compound	space group	theory	volume [Å³ per atom]
PbPd2Ba2	P4/mbm	r2SCAN	29
Bi2K3Br9	P321	r2SCAN+rVV10	37